Computed values

Ca2Au2Bi (P4/mbm) by r2SCAN+rVV10 → interband part of Im ε(ω) at a photon energy of 3 eV 9.3, interband part of Im ε(ω) at a photon energy of 5 eV 4.4
Y2Ni3CuSn4 (P-4m2, no. 115) by r2SCAN → interband part of Im ε(ω) at a photon energy of 0.5 eV 48, interband part of Im ε(ω) at a photon energy of 0.75 eV 32, interband part of Im ε(ω) at a photon energy of 1 eV 19, interband part of Im ε(ω) at a photon energy of 1.25 eV 14, interband part of Im ε(ω) at a photon energy of 1.5 eV 13, interband part of Im ε(ω) at a photon energy of 2 eV 11
Zr4AuC3 (P6_3/mmc, no. 194) by r2SCAN → interband part of Im ε(ω) at a photon energy of 3 eV 13, interband part of Im ε(ω) at a photon energy of 5 eV 7.9
Mg7Ag5In (Imm2, no. 44) by r2SCAN → interband part of Im ε(ω) at a photon energy of 3 eV 4.6, interband part of Im ε(ω) at a photon energy of 5 eV 2.0
Zr2RhGa2 (C2/m, no. 12) by r2SCAN → interband part of Im ε(ω) at a photon energy of 3 eV 14, interband part of Im ε(ω) at a photon energy of 5 eV 8.3
Nb5As3 (Pnma, no. 62) by r2SCAN → interband part of Im ε(ω) at a photon energy of 0.5 eV 107, interband part of Im ε(ω) at a photon energy of 0.75 eV 63, interband part of Im ε(ω) at a photon energy of 1 eV 42, interband part of Im ε(ω) at a photon energy of 1.25 eV 34, interband part of Im ε(ω) at a photon energy of 1.5 eV 29, interband part of Im ε(ω) at a photon energy of 2 eV 22
LaPdAl4 (Cmcm, no. 63) by r2SCAN → interband part of Im ε(ω) at a photon energy of 3 eV 14, interband part of Im ε(ω) at a photon energy of 5 eV 7.3
ScMgPd2 (Fm-3m, no. 225) by r2SCAN → interband part of Im ε(ω) at a photon energy of 0.5 eV 46, interband part of Im ε(ω) at a photon energy of 0.75 eV 12, interband part of Im ε(ω) at a photon energy of 1 eV 5.0, interband part of Im ε(ω) at a photon energy of 1.25 eV 2.6, interband part of Im ε(ω) at a photon energy of 1.5 eV 1.9, interband part of Im ε(ω) at a photon energy of 2 eV 8.8
TiNiH3 (Cmcm) by r2SCAN → interband part of Im ε(ω) at a photon energy of 3 eV 8.5, interband part of Im ε(ω) at a photon energy of 5 eV 5.7
SrMg2Cu2 (C2/m, no. 12) by r2SCAN → interband part of Im ε(ω) at a photon energy of 3 eV 5.2, interband part of Im ε(ω) at a photon energy of 5 eV 2.4
Nb2Zn (P4_2/mnm, no. 136) by r2SCAN → interband part of Im ε(ω) at a photon energy of 0.5 eV 139, interband part of Im ε(ω) at a photon energy of 0.75 eV 78, interband part of Im ε(ω) at a photon energy of 1 eV 57, interband part of Im ε(ω) at a photon energy of 1.25 eV 46, interband part of Im ε(ω) at a photon energy of 1.5 eV 39, interband part of Im ε(ω) at a photon energy of 2 eV 26
Ag2ZnAl (Cm, no. 8) by r2SCAN → interband part of Im ε(ω) at a photon energy of 0.5 eV 51, interband part of Im ε(ω) at a photon energy of 0.75 eV 41, interband part of Im ε(ω) at a photon energy of 1 eV 24, interband part of Im ε(ω) at a photon energy of 1.25 eV 15, interband part of Im ε(ω) at a photon energy of 1.5 eV 18, interband part of Im ε(ω) at a photon energy of 2 eV 23
HfTi2GaC (P4/mmm) by r2SCAN → interband part of Im ε(ω) at a photon energy of 0.5 eV 29, interband part of Im ε(ω) at a photon energy of 0.75 eV 19, interband part of Im ε(ω) at a photon energy of 1 eV 18, interband part of Im ε(ω) at a photon energy of 1.25 eV 16, interband part of Im ε(ω) at a photon energy of 1.5 eV 14, interband part of Im ε(ω) at a photon energy of 2 eV 15
CeHf2N4 (Cmcm) by r2SCAN → interband part of Im ε(ω) at a photon energy of 3 eV 6.0, interband part of Im ε(ω) at a photon energy of 5 eV 7.1
Ca2RhSn6 (Amm2, no. 38) by r2SCAN → interband part of Im ε(ω) at a photon energy of 0.5 eV 58, interband part of Im ε(ω) at a photon energy of 0.75 eV 45, interband part of Im ε(ω) at a photon energy of 1 eV 40, interband part of Im ε(ω) at a photon energy of 1.25 eV 24, interband part of Im ε(ω) at a photon energy of 1.5 eV 19, interband part of Im ε(ω) at a photon energy of 2 eV 15
Ba5YO6 (C2/m) by r2SCAN → interband part of Im ε(ω) at a photon energy of 3 eV 0.07, interband part of Im ε(ω) at a photon energy of 5 eV 1.5